Simulation summary

- CrPSe2S2 [C2/m, monoclinic]: r2SCAN+rVV10 (remark: without scattering by spins) lattice thermal conductivity along a at 300 K by the Boltzmann equation in r2SCAN 8.02 W/(m K), lattice thermal conductivity along b at 300 K by the Boltzmann equation in r2SCAN 5.95 W/(m K), lattice thermal conductivity along c at 300 K by the Boltzmann equation in r2SCAN 1.24 W/(m K), mean lattice thermal conductivity with one isotope of each element at 300 K by the Boltzmann equation in r2SCAN 5.19 W/(m K), lattice thermal conductivity in its best direction at 300 K by the Boltzmann equation in r2SCAN 8.03 W/(m K)
- Y3C5 [P4/mmm, tetragonal]: DFT-r2SCAN volume 15.0 Å³ per atom
- chalcopyrite BeGeP2: TASK calculated band gap 1.37 eV
- CrIn3Mg2S8 [R-3m, rhombohedral]: DFT-HSE06 highest vibration at Γ, without the longitudinal shift, in HSE06 368 cm⁻¹, strength of the strongest infrared line in HSE06 1541 km/mol per formula unit, strength per volume of all the infrared lines in HSE06 19.36 km/mol per Å³, share of the strongest infrared line in the strength of all, in HSE06 26 %, frequency of the strongest infrared line in HSE06 330 cm⁻¹
- (11-1) ZrHf3N surface [Pm, monoclinic]: DFT-r2SCAN surface energy 1.99 J/m²
- (100) Al10Fe2Th surface [Cmcm, orthorhombic]: DFT-r2SCAN surface energy 1.32 J/m²
- TaCuO3F [P-1, triclinic], element: O, hole: whole: r2SCAN, with a whole hole first inflection of the O K edge with a whole hole 531.1 eV, first peak of the O K edge with a whole hole 529.68 eV, cross-section at the first peak of the O K edge with a whole hole 0.183 Mb, tallest peak of the O K edge with a whole hole 531.6 eV
- FeSeO4 (ferrous selenate) [Cmcm, orthorhombic]: r2SCAN+U net moment 0.00 μB per atom
- Mg2BaSb2 [P-3m1, trigonal]: r2SCAN+rVV10 lattice thermal conductivity along a at 300 K by the Boltzmann equation in r2SCAN 7.66 W/(m K), lattice thermal conductivity along b at 300 K by the Boltzmann equation in r2SCAN 7.66 W/(m K), lattice thermal conductivity along c at 300 K by the Boltzmann equation in r2SCAN 6.99 W/(m K), free path beyond which half of the heat is carried at 300 K by the Boltzmann equation in r2SCAN 48.7 nm, mean lattice thermal conductivity with one isotope of each element at 300 K by the Boltzmann equation in r2SCAN 7.59 W/(m K), share of the heat-carrying phonons' scattering that is by four-phonon collisions at 300 K by the Boltzmann equation in r2SCAN 12.5 %
- GaBi4Te7 [P-3m1, trigonal]: r2SCAN+rVV10, from the Fermi surface mean plasma frequency 1.16 eV
- Ca2CdP2 [Cmc21]: DFT-r2SCAN net moment 0.00 μB per atom
- In4HgAs4Se [R3m, rhombohedral]: DFT-HSE06 calculated band gap 0.30 eV
- TiRh2Ge [I4/mmm, tetragonal]: DFT-r2SCAN spin polarisation of the current, negative for the minority spin 0.00 %, lowest plasma frequency of any direction 1.93 eV, highest plasma frequency of any direction 4.28 eV, resistivity times mean free path 28.4 10⁻¹⁶ Ω m², resistivity times mean free path, along the best axis 15.0 10⁻¹⁶ Ω m², resistivity times mean free path, along the worst axis 51.3 10⁻¹⁶ Ω m²
- SrSCl [Cmce, orthorhombic]: r2SCAN+rVV10 volume 25.8 Å³ per atom
- B2 MnNi [Pm-3m]: DFT-r2SCAN spin polarisation of the current, negative for the minority spin 80 %, lowest plasma frequency of any direction 6.34 eV, highest plasma frequency of any direction 6.34 eV, resistivity times mean free path 10.0 10⁻¹⁶ Ω m², resistivity times mean free path, along the best axis 10.0 10⁻¹⁶ Ω m², resistivity times mean free path, along the worst axis 10.0 10⁻¹⁶ Ω m²
- TiRh2 [Cmmm]: DFT-r2SCAN volume 14.2 Å³ per atom
- Hf3SnO8 [P-1], temperature: 300: DFT-r2SCAN lattice thermal conductivity in its best direction at 300 K by the Boltzmann equation in r2SCAN 6.68 W/(m K), mean lattice thermal conductivity with one isotope of each element at 300 K by the Boltzmann equation in r2SCAN 6.15 W/(m K), share of the heat-carrying phonons' scattering that is by four-phonon collisions at 300 K by the Boltzmann equation in r2SCAN 7.0 %, free path beyond which half of the heat is carried at 300 K by the Boltzmann equation in r2SCAN 35.1 nm, lattice thermal conductivity along a at 300 K by the Boltzmann equation in r2SCAN 5.71 W/(m K), lattice thermal conductivity along b at 300 K by the Boltzmann equation in r2SCAN 5.64 W/(m K)
- LiGeI3 [Cmc21]: HSE06+D3 volume 31.0 Å³ per atom
- Pd3Cs2Se4 [Fmmm, orthorhombic]: DFT-HSE06 energy of formation -0.92 eV per atom
- orthorhombic CuSrO2: DFT-r2SCAN energy of formation -1.94 eV per atom
- CsCu3TiSe4 [P21/m]: Boltzmann equation in r2SCAN+rVV10 share of the lattice thermal conductivity that is tunnelling between modes in r2SCAN with dispersion forces at 300 K 18.8 %, ratio of the best direction's lattice thermal conductivity to the worst's at 300 K by the Boltzmann equation in r2SCAN 2.80, lattice thermal conductivity in its worst direction at 300 K by the Boltzmann equation in r2SCAN 0.37 W/(m K), mean width of the phonons, as a share of their frequency, in r2SCAN with dispersion forces at 300 K 7.1 %, mean lattice thermal conductivity at 300 K by the Boltzmann equation in r2SCAN 0.68 W/(m K)
- V3NbO10 [P-4m2, tetragonal]: TASK calculated excess of the least direct gap over the band gap in TASK 0.00 eV
- LaSI (lanthanum sulfoiodide) [Pbca, orthorhombic]: r2SCAN+rVV10, harmonic lowest optical phonon at Γ (negative if imaginary) by r2SCAN 27 cm⁻¹, highest phonon at Γ without the LO shift by r2SCAN 304 cm⁻¹, lowest phonon among the waves that double the cell (negative if imaginary) by r2SCAN 15 cm⁻¹, most imaginary phonon (negative, or 0 if there is none) by r2SCAN 0 cm⁻¹, top of the phonon spectrum by r2SCAN 321 cm⁻¹, mean phonon frequency by r2SCAN 134 cm⁻¹
- FeZnGe2O6 [C2/c, monoclinic]: r2SCAN+U volume 11.3 Å³ per atom